Computed values

With HSE, we obtain for Rb3TaTeSePo2 in Cm (remark: doubtful: it includes the strain energy of another functional's geometry) an E_mix (ref. Rb3TaSe2Po2 and Rb3TaTe2Po2, both Fmm2) of -2.396 meV atom⁻¹.